Calculated properties

Formula & Space group & System & Functional & Remark & Result \\
\hline
BaZnSi2N4 & I-4 & - & PBEsol & doubtful: two programs disagree under PBEsol & minimum optical phonon frequency ω_min at the Γ point (imaginary modes negative) -66.65 cm^-1 \\
Sr2Pt2Sn & Immm & - & PBEsol & - & E_f -0.83 eV per atom \\
orthorhombic AgSbSn & #26 & - & r2SCAN+D3(BJ) & - & density of electronic states g(E) within roughly 0.4 eV on either side of the Fermi level 0.384 states/eV per atom \\
LaYSe3 & Fdd2 & - & rVV10 & - & theoretical Eg 1.60 eV \\
tetragonal AlPS4 & #82 & - & TASK & doubtful & orientationally averaged effective hole mass (harmonic average) 1.104 mₑ \\
monoclinic Ge2S3Se & #8 & - & PET-OMAD-S+D3(BJ) (machine-learned potential) & doubtful: it relaxed to a cell whose proportions differ from the given one's by over 8% & mean atomic volume 24.0 Å^3/atom \\
LiMgBi & R-3m & - & r2SCAN & - & E_f -0.54 eV per atom \\
orthorhombic Cd2RhScZn2 & #44 & - & SCAN & doubtful: it includes the strain energy of another functional's geometry & energy relative to the composition-weighted average of ScRhZn4 and ScRhCd4 in their F-43m forms 53.87 meV per atom \\
tetragonal BaCl6Cs2Sr & #83 & - & LDA & doubtful: it includes the strain energy of another functional's geometry & E_f -2.45 eV per atom \\
Mg3Au3Ge & R-3m & - & optB86b-vdW & - & density of electronic states g(E) within roughly 0.2 eV on either side of the Fermi level 0.346 states/eV per atom \\
monoclinic AlGa2InO6 & #8 & - & PBEsol & - & mean electronic dielectric constant ε∞ 4.033; mean long-wavelength refractive index 2.008 \\
hexagonal AgRu2 & #194 & - & optB88-vdW & - & mean atomic volume 15.3 Å^3/atom \\
cubic AgAlSr2 & #225 & - & r2SCAN & - & electron-phonon resistivity at 300 K 35.2 μΩ cm \\
CaMn2P2 & P-3m1 & -1.5% uniaxial strain along [0001] & LDA & - & net magnetization 0.80 μ_B/atom \\
trigonal HgPbS2 & #156 & in the unit cell of CdHgS2 & PET-OMAD-S (machine-learned potential) & without LO-TO splitting & highest phonon wavenumber at q = 0 (without LO–TO splitting) 315 cm^-1 \\
tetragonal LiS2Y & #122 & - & PBEsol & - & modulus of rigidity (Hill average) 5.06 GPa; Young's modulus E in the Hill approximation 14.46 GPa; elastic stiffness constant C11 32.79 GPa; elastic stiffness constant C12 32.04 GPa; elastic stiffness constant C13 32.15 GPa \\
monoclinic HRbSn & #11 & - & HSE12 & - & theoretical Eg (direct) 1.139 eV \\
rhombohedral AlAs2In3Sb2 & #160 & - & r2SCAN & - & density of electronic states g(E) within roughly 0.2 eV on either side of the Fermi level 0.027 states/eV per atom \\
orthorhombic AlNiZr2 & #25 & - & optB86b-vdW & - & mean atomic volume 17.8 Å^3/atom \\
RaPdF6 & R-3m & - & HLE17 & - & theoretical Eg 2.40 eV \\
tetragonal AuCaRuSi2 & #119 & - & MACE-MPA-0 (machine-learned potential) & - & elastic stiffness constant C44 51.85 GPa; Poisson's ratio from the Hill-averaged bulk and shear moduli 0.317; longitudinal wave speed cL in a polycrystal 4.886 km/s; speed of sound (shear waves, polycrystal) 2.531 km/s; Debye temperature derived from elastic moduli 323.2 K \\
cubic Al4Bi3Sb & #215 & - & AM05 & - & longitudinal wave speed cL in a polycrystal 3.728 km/s; speed of sound (shear waves, polycrystal) 2.117 km/s; Debye temperature derived from elastic moduli 220.9 K \\
CrCu4In & F-43m & - & PBEsol & - & minimum optical phonon frequency ω_min at the Γ point (imaginary modes negative) 84.14 cm^-1 \\
CsNaSe & P42/mmc & - & HSE06 & without LO-TO splitting & highest phonon wavenumber at q = 0 (without LO–TO splitting) 136 cm^-1 \\